First-principles data

When trigonal Hf2MoCN2 in P3m1 (-0.5% (0001) biaxial strain) is calculated with DFT-PBE, the volume is 11 Å³/atom.

We ran DFT-PBE on CuAu-ordered GaAlAs2 in P-4m2 (under biaxial strain of +2% in the (001) plane, other dimensions fixed) and found that its lowest optical phonon at the zone centre (negative if imaginary) is 88.07 cm⁻¹.